Simulation summary

1. In3Y10Te3 (P-62m), neutral Te-on-Y antisite (next to 3 In, 2 Te and 10 Y), 32-site supercell, all Δμ = 0 relative to the elemental phases: PET-OMat-S (machine-learned potential) formation energy 0.36 eV
2. L10 RhV, Cd at the Rh position, 1/16 substitution: HSE06 energy of substitution 1.36 eV
3. Ga3AlZnPd3Sr2 (Cm): r²SCAN calculated energy band gap 0.00 eV
4. 1T-SiTe2 (P-3m1): rev-vdW-DF2 density of states within about 0.4 eV of the Fermi energy 0.500 states/eV per atom